compound  symmetry  case  theory  average net Bader charge of 2 aluminum atoms at a distance of 1.9 Å from the defect centre [e]  average net Bader charge of 2 aluminum atoms at a distance of 2.2 Å from the defect centre [e]  average net Bader charge of 6 oxygen atoms at a distance of 2.6 Å from the defect centre [e]  average net Bader charge of 2 oxygen atoms at a distance of 2.7 Å from the defect centre [e]  average net Bader charge of 3 oxygen atoms at a distance of 2.8 Å from the defect centre [e]
α-aluminum(III) oxide  R-3c  substitutional F impurity at the O site, charge +1  DFT (r2SCAN)  2.51  2.51  -1.67  -1.67  -1.67